Formula & Symmetry & Method & Result \\
\hline
AsBePSi & I2₁2₁2₁, No. 24 & r²SCAN & C44 84.6 GPa; C55 84.8 GPa; C66 84.0 GPa \\
AgInMg₂Se₄ & Cm, No. 8 & r2SCAN+rVV10 and r2SCAN & C46 -0.1 GPa \\
Ag₂GeS₃ & Cc, No. 9 & r²SCAN & C11 69.3 GPa; C12 44.8 GPa; C13 39.8 GPa; C22 97.4 GPa; C23 45.6 GPa; C33 83.9 GPa \\
BeSnN2 & Pna21 & r²SCAN & C44 99.9 GPa; C55 88.4 GPa; C66 106 GPa \\
BeTe₂Zn & Cm, No. 8 & r2SCAN+rVV10 and r2SCAN & C44 30.7 GPa; C55 37.3 GPa; C66 27.2 GPa; C15 11.8 GPa; C25 -4.7 GPa; C35 -3.5 GPa \\
Al₃Ca₃O₁₄SbSi₂ & P321, No. 150 & r²SCAN & C11 168 GPa; C12 83.2 GPa; C13 83.4 GPa; C33 242 GPa; C44 51.1 GPa; C14 -1.7 GPa \\
Cd₂Te₃Zn & Cc, No. 9 & r2SCAN+rVV10 and r2SCAN & C11 72.2 GPa; C12 35.0 GPa; C13 29.9 GPa; C22 72.8 GPa; C23 30.3 GPa; C33 76.0 GPa \\
H₇N₂O₅PV & P2₁, No. 4 & r2SCAN+U+rVV10 and HSE06 & C44 20.4 GPa; C55 26.9 GPa; C66 32.0 GPa; C15 2.6 GPa; C25 5.4 GPa; C35 7.3 GPa \\
BeHgTe₂ & P4̄m2, No. 115 & r2SCAN+rVV10 and r2SCAN & C11 84.4 GPa; C12 25.7 GPa; C13 42.1 GPa; C33 76.8 GPa; C44 28.0 GPa; C66 14.6 GPa \\
CsNa3P4O12·4H2O & Imm2 & r²SCAN & C11 74.0 GPa; C12 18.8 GPa; C13 16.9 GPa; C22 64.5 GPa; C23 14.2 GPa; C33 42.9 GPa \\
berlinite-type boron phosphate & - & r²SCAN & C11 177 GPa; C12 38.2 GPa; C13 49.2 GPa; C33 242 GPa; C44 118 GPa; C14 11.7 GPa \\
Ba₂BiInSe₅ & Cmc2₁, No. 36 & r2SCAN+rVV10 and r2SCAN & C11 82.8 GPa; C12 25.3 GPa; C13 35.1 GPa; C22 56.5 GPa; C23 29.1 GPa; C33 55.5 GPa \\
aluminum monoxycarbide & P4̄m2, No. 115 & r²SCAN & C11 351 GPa; C12 71.9 GPa; C13 126 GPa; C33 179 GPa; C44 146 GPa; C66 97.2 GPa \\
BaGe₂P₂ & P4₂mc, No. 105 & r²SCAN & C11 113 GPa; C12 17.7 GPa; C13 30.8 GPa; C33 101 GPa; C44 34.8 GPa; C66 24.9 GPa \\
low-temperature argyrodite ILi₆PS₅ & - & r²SCAN & C11 49.8 GPa; C12 20.0 GPa; C13 18.9 GPa; C22 50.0 GPa; C23 16.8 GPa; C33 48.1 GPa \\
rubidium difluoroiodate & Pca2₁, No. 29 & r²SCAN & C44 11.9 GPa; C55 7.2 GPa; C66 10.3 GPa \\
BiRuO4 & Pc & r2SCAN and PBEsol+U & C11 172 GPa; C12 108 GPa; C13 86.5 GPa; C22 214 GPa; C23 126 GPa; C33 287 GPa \\
KAsSe2 & Cc & r2SCAN+rVV10 and r2SCAN & C46 0.8 GPa \\
GaLa₃NiS₇ & P6₃, No. 173 & r2SCAN and HSE06 & C11 105 GPa; C12 33.9 GPa; C13 48.4 GPa; C33 62.1 GPa; C44 35.0 GPa \\
Ca₈N₄Se & F4̄3m, No. 216 & r²SCAN & C11 59.8 GPa; C12 49.7 GPa; C44 23.2 GPa \\
BiAl(BO3)2 & C2 & r²SCAN & C44 7.3 GPa; C55 67.2 GPa; C66 36.7 GPa; C15 -53.9 GPa; C25 8.1 GPa; C35 -50.9 GPa \\
Ba₂GaS₅Sc & Cmc2₁, No. 36 & r2SCAN+rVV10 and r2SCAN & C44 19.7 GPa; C55 41.1 GPa; C66 33.0 GPa \\
Cu2Ga2TeS3 & C2 & r²SCAN & C46 -0.3 GPa \\
RbVO2(SO4) & P212121 & r²SCAN & C44 12.7 GPa; C55 16.3 GPa; C66 17.4 GPa \\
AlCrF₆In & C2, No. 5 & r2SCAN+U and HSE06 & C44 10.9 GPa; C55 9.8 GPa; C66 13.7 GPa; C15 2.6 GPa; C25 -4.4 GPa; C35 -1.6 GPa \\
KNdSiS4 & P21 & r2SCAN+rVV10 and r2SCAN & C11 67.9 GPa; C12 15.6 GPa; C13 15.6 GPa; C22 60.8 GPa; C23 10.4 GPa; C33 43.1 GPa \\
BiGaPd₂Zr₂ & I4̄2d, No. 122 & r²SCAN & C11 179 GPa; C12 95.2 GPa; C13 93.2 GPa; C33 178 GPa; C44 62.1 GPa; C66 62.3 GPa \\
Cu₂In₂S₅Zn & Cm, No. 8 & r²SCAN & C46 -5.8 GPa \\
AlBa₂S₅Sc & Cmc2₁, No. 36 & r2SCAN+rVV10 and r2SCAN & C11 108 GPa; C12 30.2 GPa; C13 35.2 GPa; C22 65.7 GPa; C23 40.1 GPa; C33 69.3 GPa \\
alpha-copper iodate & - & r2SCAN and HSE06 & C46 1.0 GPa \\
γ-tellurium dioxide & P2₁2₁2₁, No. 19 & r²SCAN & C11 59.0 GPa; C12 6.6 GPa; C13 8.4 GPa; C22 56.3 GPa; C23 26.7 GPa; C33 51.1 GPa \\
BeSe₂Zn & Pmn2₁, No. 31 & r²SCAN & C11 128 GPa; C12 27.3 GPa; C13 51.5 GPa; C22 140 GPa; C23 54.9 GPa; C33 109 GPa \\